formula & system & functional & remark & enthalpy at 298 K relative to the separated reactants [kJ/mol] \\
\hline
reactant complex of the gas-phase abstraction Ru(cymene)(tmm) + H → Ru(cyclo[C(CH(CH2)(CH3))CHCHC(CH3)CHCH])(tmm) + H2 & doublet; cymene: p-cymene, tmm: trimethylenemethane & ωB97M-V//ωB97X-D3(BJ) & not checked against measurements & 0.6 \\
reactant complex (RC) for Si(CH$_3$)$_3$(OCH$_3$) + B(OH)(OSiH$_3$)$_2$ → Si(CH$_3$)$_3$(OB(OSiH$_3$)$_2$) + CH$_3$OH (gas phase) & singlet; second reactant: a molecular model of boron's hydroxyl; surface modeled: silica & PW6B95-D3(BJ)//ωB97X-D3(BJ) & not checked against measurements & -32.4 \\
the reactant complex of the gas-phase oxidative addition Ru(cod)(CO)2 + NH3 → RuH(NH2)(cod)(CO)2 & singlet; cod: 1,5-cyclooctadiene & r2SCAN-D4//ωB97X-D3(BJ) & not checked against measurements & -64.5 \\
reactant complex of the gas-phase ligand exchange Ru(C2H5)Cp(CO)2 + AlCl3 → RuCpCl(CO)2 + Al(C2H5)Cl2 & multiplicity = 1 & PW6B95-D3(BJ)//ωB97X-D3(BJ) & not checked against measurements & -60.9 \\
gas-phase encounter complex of MoCl$_5$ and Si(OCH$_3$)(OSiH$_3$)$_3$ leading to Mo(CH$_3$O)Cl$_4$ and SiCl(OSiH$_3$)$_3$ & doublet; second reactant: a molecular model of a methoxy group; surface modeled: silica & r2SCAN-D4//ωB97X-D3(BJ) & not checked against measurements & -58.1 \\
reactant complex of the gas-phase ligand exchange Cu(iPr-amd) + AlH(CH3)2 → CuH + Al(iPr-amd)(CH3)2 & singlet; iPr-amd: N,N'-diisopropylacetamidinate & PW6B95-D3(BJ)//ωB97X-D3(BJ) & not checked against measurements & -236.6 \\
reactant complex of the gas-phase reaction Si(CH3)2(N(CH3)2)2 + Si(OH)(OSiH3)3 → Si(CH3)2(N(CH3)2)(OSi(OSiH3)3) + HN(CH3)2 & singlet; second reactant: a molecular model of a lone silanol; surface modeled: silica & PBE0-D3(BJ)//ωB97X-D3(BJ) & not checked against measurements & -53.8 \\
product complex of the vapor-phase ligand redistribution WF$_6$ + AlH(CH$_3$)$_2$ → WHF$_5$ + Al(CH$_3$)$_2$F & multiplicity = 1 & r2SCAN-D4//ωB97X-D3(BJ) & not checked against measurements & -140.9 \\
reactant complex of the gas-phase oxidative addition Rh(EtCp)(CO) + HCl → RhH(EtCp)Cl(CO) & multiplicity = 1 & PBE0-D3(BJ)//ωB97X-D3(BJ) & not checked against measurements & -64.1 \\
the product complex of the gas-phase abstraction MoOF4 + H → MoOF3 + HF & doublet & PBE0-D3(BJ)//ωB97X-D3(BJ) & not checked against measurements & -178.2 \\
reactant complex for CH$_3$CH$_2$OH + cyclo[OSiH$_2$OSiH$_2$] → CH$_3$CH$_2$OSiH$_2$OSiH$_2$OH in the gas phase & singlet; second reactant: a molecular model of a siloxane ring of two Si; surface modeled: silica & ωB97M-V//ωB97X-D3(BJ) & not checked against measurements & -32.9 \\
intermediate of the gas-phase reaction Ru(cyclo[CHCHCHCHN])(EtCp) + Si(NH2)4 → Ru(EtCp)(NH2) + Si(NH2)3(cyclo[NCHCHCHCH]) & singlet, whose only reacting bonds are the old Si-N and the new Ru-N; second reactant: a molecular model of an amino group; surface modeled: silicon nitride & PBE0-D3(BJ)//ωB97X-D3(BJ) & not checked against measurements & 68.9 \\
pre-reactive complex in the gas-phase reaction of Zn(C$_2$H$_5$)$_2$ with HN(CH$_3$)$_2$ forming Zn(N(CH$_3$)$_2$)(C$_2$H$_5$) and C$_2$H$_6$ & multiplicity = 1 & ωB97M-V//ωB97X-D3(BJ) & not checked against measurements & -47.6 \\
reactant-side complex (gas-phase ligand exchange, Ga(CH$_3$)$_3$ + SiH$_3$N(CH$_3$)$_2$ → Ga(N(CH$_3$)$_2$)(CH$_3$)$_2$ + SiH$_3$CH$_3$) & multiplicity = 1 & PW6B95-D3(BJ)//ωB97X-D3(BJ) & not checked against measurements & -61.9 \\
the reactant complex of the gas-phase oxidative addition IrCl3 + SiH4 → IrH(SiH3)Cl3 & triplet & PBE0-D3(BJ)//ωB97X-D3(BJ) & not checked against measurements; strong spin-orbit coupling is left out & -5.0 \\
product complex of the vapor-phase ligand redistribution TiCl$_4$ + Al(CH$_3$)$_3$ → Ti(CH$_3$)Cl$_3$ + Al(CH$_3$)$_2$Cl & multiplicity = 1 & PW6B95-D3(BJ)//ωB97X-D3(BJ) & not checked against measurements & -84.3 \\
intermediate in the gas-phase addition of BCl$_3$ to WOCl$_4$ to form W(BCl$_2$O)Cl$_5$ & singlet, with both the reactant and the product bonds & PW6B95-D3(BJ)//ωB97X-D3(BJ) & not checked against measurements & 1.1 \\
the reactant complex of the gas-phase protolysis TaF5 + (CH3)2NNH2 → Ta(CH3N(CH3)NH)F4 + HF & singlet & PW6B95-D3(BJ)//ωB97X-D3(BJ) & not checked against measurements & -136.0 \\
pre-reactive complex for the oxidative addition reaction MoBr$_4$ + NH$_3$ → MoH(NH$_2$)Br$_4$ in the gas phase & triplet spin state & PW6B95-D3(BJ)//ωB97X-D3(BJ) & not checked against measurements & -95.9 \\
the product complex of the gas-phase ligand exchange NbF5 + Al(N(CH3)2)3 → Nb(N(CH3)2)F4 + Al(N(CH3)2)2F & singlet & PW6B95-D3(BJ)//ωB97X-D3(BJ) & not checked against measurements & -234.8 \\
reactant complex of the gas-phase reaction Al(CH3CH(CH3)O)(CH3)2 + Si(OOH)(OSiH3)3 → Al(OOSi(OSiH3)3)(CH3CH(CH3)O)(CH3) + CH4 & singlet; second reactant: a molecular model of a hydroperoxide; surface modeled: silica & PBE0-D3(BJ)//ωB97X-D3(BJ) & not checked against measurements & -97.9 \\
pre-reactive complex for the protonolysis reaction TiCl$_4$ + H$_2$O$_2$ → Ti(OOH)Cl$_3$ + HCl in the gas phase & multiplicity = 1 & PW6B95-D3(BJ)//ωB97X-D3(BJ) & not checked against measurements & -31.8 \\
product complex of the gas-phase protolysis Rh(acac)(cod) + HI → Rh(cod)I + Hacac & singlet; Hacac: acetylacetone (enol), acac: acetylacetonate, cod: 1,5-cyclooctadiene & r2SCAN-D4//ωB97X-D3(BJ) & not checked against measurements & -67.1 \\
intermediate of the gas-phase oxidative addition Rh(C2H4)Cp + H2 → RhH2(C2H4)Cp & singlet, with both the reactant and the product bonds & PBE0-D3(BJ)//ωB97X-D3(BJ) & not checked against measurements & -106.1 \\
pre-reactive complex for the oxidative addition reaction Pt(CH$_3$)$_2$ + SiH$_2$Cl$_2$ → Pt(SiH$_2$Cl)(CH$_3$)$_2$Cl in the gas phase & multiplicity = 1 & PW6B95-D3(BJ)//ωB97X-D3(BJ) & not checked against measurements & -91.2 \\
the reactant complex of the gas-phase protolysis ScCl3 + HN(CH3)2 → Sc(N(CH3)2)Cl2 + HCl & singlet & PBE0-D3(BJ)//ωB97X-D3(BJ) & not checked against measurements & -173.7 \\
gas-phase encounter complex of CH$_3$CH$_2$OH and Si(O)(OSiH$_3$)$_3$ leading to CH$_3$CHOH and Si(OH)(OSiH$_3$)$_3$ & doublet; second reactant: a molecular model of a non-bridging oxygen, which is an Si-O radical; surface modeled: silica & PW6B95-D3(BJ)//ωB97X-D3(BJ) & not checked against measurements & -39.5 \\
the reactant complex of the gas-phase oxygen transfer Ir(C2H4)Cp + N2O → IrO(C2H4)Cp + N2 & singlet & ωB97M-V//ωB97X-D3(BJ) & not checked against measurements & -78.1 \\
pre-reactive complex in the gas-phase insertion reaction of WCl$_5$ with SiF$_2$ to give W(SiClF$_2$)Cl$_4$ & doublet state & PW6B95-D3(BJ)//ωB97X-D3(BJ) & not checked against measurements; strong spin-orbit coupling is left out & -38.3 \\
reactant complex (RC) for the ligand-exchange reaction TaF$_5$ + SiH$_2$Cl$_2$ → TaHF$_4$ + SiHCl$_2$F in the gas phase & multiplicity = 1 & ωB97M-V//ωB97X-D3(BJ) & not checked against measurements & -32.1 \\
pre-reactive complex in the gas-phase insertion reaction of RhCl(CO)$_2$ with SiF$_2$ to give Rh(SiClF$_2$)(CO)$_2$ & multiplicity = 1 & PW6B95-D3(BJ)//ωB97X-D3(BJ) & not checked against measurements & -150.0 \\
reactant complex of the gas-phase protolysis Rh(cod)Cp + HCl → Rh(cod)Cl + CpH & singlet; cod: 1,5-cyclooctadiene & r2SCAN-D4//ωB97X-D3(BJ) & not checked against measurements & -30.1 \\